hexagonal La2O3 (P-3m1), Si on La's site, charge +1, atom: O with 1 Si at 1.68 Å and 3 La at 2.41 to 2.42 Å, 1.7 Å from the defect; HSE06 ΔSCF on r²SCAN geometries (remark: such values missed their lab check); core-level O 1s binding-energy shift (relative to the same site in the perfect crystal): 1.50 eV; core-level O 1s binding-energy shift (relative to the mean over O's sites in the perfect crystal): 1.63 eV
InGaZnO4 in a low-density amorphous state at 4.75 g/cm³, O atom (of a hydroxyl; neighbours Ga at 1.87 Å (which has 4 O), In at 2.19 Å (6 O), In at 2.60 Å (5 O); H at 0.993 Å; 0.99 Å from the defect) at interstitial H (charge +1; as a hydroxyl; nearest metals Ga at 2.3 Å, Ga at 2.6 Å, In at 2.7 Å, Ga at 2.9 Å and Ga at 3.1 Å); HSE06 ΔSCF on r²SCAN geometries (remark: a learned potential made the glass; includes a lasting rearrangement of the glass; without the cell's charged background, about 0.2 eV higher per unit of positive charge); core-level O 1s binding-energy shift (relative to its element's mean in the defect-free film): 1.81 eV
amorphous InZnO_x (In/Zn = 1/3), O atom (neighbours Zn at 1.93 Å (which has 4 O), Zn at 2.00 Å (4 O), Zn at 2.07 Å (3 O), In at 2.10 Å (5 O); 2.45 Å from the defect) at an O vacancy holding one H (charge +1; as H on metal; the missing O was bonded to 3 In and 1 Zn; nearest metals Zn at 2.0 Å, In at 2.1 Å, In at 2.2 Å, In at 2.7 Å and Zn at 2.8 Å); LAK ΔSCF on r²SCAN geometries (remark: not checked against measurements; a learned potential made the glass; without the cell's charged background, about 0.2 eV higher per unit of positive charge); core-level O 1s binding-energy shift (relative to its element's mean in the defect-free film): 0.52 eV
amorphous indium gallium zinc oxide with an atomic ratio of In:Ga:Zn = 3:2:1, O atom (of a hydroxyl; neighbours In at 2.07 Å (which has 5 O), In at 2.14 Å (6 O); H at 0.976 Å; 0.98 Å from the defect) at interstitial H (charge +1; as a hydroxyl; nearest metals In at 2.6 Å, Ga at 2.6 Å, In at 2.8 Å, In at 3.1 Å and In at 3.1 Å); HSE06 ΔSCF on r²SCAN geometries (remark: a learned potential made the glass; includes a lasting rearrangement of the glass; without the cell's charged background, about 0.2 eV higher per unit of positive charge); core-level O 1s binding-energy shift (relative to its element's mean in the defect-free film): 1.13 eV
clean NiSi(010) slab (Miller indices referred to the Pnma cell with b shortest), O atom (bonded to 2 Si of the surface) of reacted O3 (split into O (on Si) and 2 × O (on Ni and Si)), coverage 0.89 × 10¹⁴ cm⁻²; PBEsol ΔSCF on r²SCAN+rVV10 geometries (remark: not checked against measurements; the thin slab distorts; the surface is metastable, as it has a lower form; other products may be lower); core-level O 1s binding-energy shift (relative to O bonded to O in gaseous O3, after adding the adsorbate-free surface's work function): -6.47 eV
amorphous Al2O3 on monolayer MoS2, O atom (bonded to 4 Al at 1.87 to 2.25 Å; 3.1 Å into the amorphous Al2O3 from the interface) in a stack; PBEsol ΔSCF on HSE06+D3(BJ) geometries (remark: atoms' shifts narrowly missed their lab check; one small model of the interface); core-level O 1s binding-energy shift (relative to the mean line inside the amorphous Al2O3): -0.43 eV; initial-state part of the O 1s shift (relative to the mean line inside the amorphous Al2O3): -0.05 eV; final-state (screening) part of the O 1s shift (relative to the mean line inside the amorphous Al2O3): -0.38 eV
amorphous form of In2O3, O atom (neighbours In at 2.11 Å (which has 5 O), In at 2.13 Å (6 O), In at 2.16 Å (6 O), In at 2.44 Å (5 O)), defect-free quenched configuration #4; HSE06 ΔSCF on r²SCAN geometries (remark: not checked against measurements; a learned potential made the glass); core-level O 1s binding-energy shift (relative to its element's mean in the defect-free film): 0.03 eV
dried non-crystalline SiO2 with strained, surface-exposed Si and free OH at an areal density of 1.4 nm⁻², O atom (bonded to H and S; donating an H bond to O) of intact adsorbed MeSO3H, coverage 0.69 × 10¹⁴ cm⁻²; PBEsol ΔSCF on r²SCAN+rVV10 geometries (remark: not checked against measurements; one small patch, and a learned potential made the glass; the surface is metastable, as it has a lower form; at best metastable, as a reacted form is lower); core-level O 1s binding-energy shift (relative to O bonded to H and S in gaseous MeSO3H): 0.02 eV
monoclinic HfO2 (P21/c), C on O's site, charge -2, on the O site with 4 Hf at 2.14 to 2.25 Å, atom: O with 3 Hf at 1.99 to 2.17 Å, 2.6 Å from the defect; HSE06 ΔSCF on r²SCAN geometries (remark: such values missed their lab check); core-level O 1s binding-energy shift (relative to the same site in the perfect crystal): -0.80 eV; core-level O 1s binding-energy shift (relative to the mean over O's sites in the perfect crystal): -1.06 eV
amorphous HfO2 on amorphous InGaZnO4, O atom (bonded to 2 Zn at 1.85 to 1.87 Å and 1 In at 2.01 Å; 3.8 Å from the defect's centre; at the interface) at an O vacancy with added F (charge +1; 0.8 Å into the amorphous InGaZnO4 from the interface) in a stack; HSE06 ΔSCF (remark: atoms' shifts narrowly missed their lab check; one small model of the interface; includes a wider rearrangement of the stack; atoms move off their sites); core-level O 1s binding-energy shift (relative to the mean line inside the amorphous InGaZnO4 without the defect): -0.44 eV
amorphous In-Ga-Zn oxide (In:Ga:Zn = 4:1:1), O atom (of a hydroxyl; neighbours Ga at 2.00 Å (which has 6 O), In at 2.18 Å (6 O), In at 2.51 Å (6 O); H at 0.993 Å; 0.99 Å from the defect) at interstitial H (charge +1; as a hydroxyl; nearest metals Ga at 2.4 Å, In at 2.6 Å, In at 2.6 Å, In at 2.9 Å and Ga at 3.2 Å); HSE06 ΔSCF on r²SCAN geometries (remark: a learned potential made the glass; without the cell's charged background, about 0.2 eV higher per unit of positive charge); core-level O 1s binding-energy shift (relative to its element's mean in the defect-free film): 1.41 eV
amorphous indium gallium zinc oxide with an atomic ratio of In:Ga:Zn = 2:1:1, O atom (of a hydroxyl; neighbours Ga at 1.96 Å (which has 4 O), Ga at 2.20 Å (5 O), In at 2.37 Å (5 O); H at 0.976 Å; 0.98 Å from the defect) at interstitial H (charge -1; as a hydroxyl; nearest metals Ga at 2.5 Å, Ga at 2.6 Å, In at 2.8 Å, Ga at 3.1 Å and Ga at 3.1 Å); r²SCAN ΔSCF (remark: a learned potential made the glass; it may ionize in a larger cell; metals trap two of the electrons, and in HSE06 such forms are almost never as stable as charge +1; includes a lasting rearrangement of the glass; without the cell's charged background, about 0.2 eV higher per unit of positive charge); core-level O 1s binding-energy shift (relative to its element's mean in the defect-free film): 1.48 eV
a-HfO2 on a-SiO2, O atom (bonded to 3 Hf at 2.04 to 2.09 Å; 2.2 Å from the defect's centre; 5.2 Å into the amorphous HfO2 from the interface) at an O vacancy (charge +1; spin moment 1 μB; 5.5 Å into the amorphous HfO2 from the interface) in a stack; HSE06 ΔSCF (remark: atoms' shifts narrowly missed their lab check; one small model of the interface; the mean of any spin-split line); core-level O 1s binding-energy shift (relative to the same atom without the defect): 0.36 eV
bare CoSi2(111) slab whose topmost trilayer is Si–Co–Si, O atom (bonded to C, and to Si of the surface) of intact adsorbed EtCOOH, coverage 0.91 × 10¹⁴ cm⁻²; RPBE ΔSCF on r²SCAN+rVV10 geometries (remark: not checked against measurements; at best metastable, as a reacted form is lower); core-level O 1s binding-energy shift (relative to O bonded to C in gaseous EtCOOH, after adding the adsorbate-free surface's work function): 0.10 eV
cassiterite (tin(IV) oxide), Y on the Sn site, charge -1, atom: O with 2 Sn at 2.00 to 2.02 Å and 1 Y at 2.21 Å, 2.2 Å from the defect; HSE06 ΔSCF on r²SCAN geometries (remark: such values missed their lab check); core-level O 1s binding-energy shift (relative to the perfect crystal): -0.93 eV
amorphous Ga2O3, O atom (of a hydroxyl; neighbours Ga at 1.90 Å (which has 5 O), Ga at 2.01 Å (6 O); H at 0.969 Å; 0.97 Å from the defect) at interstitial H (charge +1; as a hydroxyl; nearest metals Ga at 2.3 Å, Ga at 2.6 Å, Ga at 2.7 Å, Ga at 2.8 Å and Ga at 2.9 Å); HSE06 ΔSCF on r²SCAN geometries (remark: a learned potential made the glass; includes a lasting rearrangement of the glass; without the cell's charged background, about 0.2 eV higher per unit of positive charge); core-level O 1s binding-energy shift (relative to its element's mean in the defect-free film): 1.40 eV